| Compound | Functional | Remark | Formation energy relative to CH4(g) and H2(g) [eV] |
|---|---|---|---|
| cyclo[C(CH(CH3)2)CHCH2C(CH3)CHCH] adsorbate on the (10-11) surface of ruthenium | r2SCAN+rVV10//rev-vdW-DF2 | the same calculation in rev-vdW-DF2 missed its lab check | 6.47 |